Calculations on pristine a-HfO2 after substitution of S for 2.5 O/nm² (1.20 nm² cell) with r²SCAN+rVV10 (remark: a rebuilt layer, which a real surface needn't reach; one patch of a glass that a learned potential made) yield a mean QTAIM (Bader) atomic charge of added S bonded to 3 Hf of -1.23 e and an average S–Hf bond length of added S bonded to 3 Hf of 2.637 Å.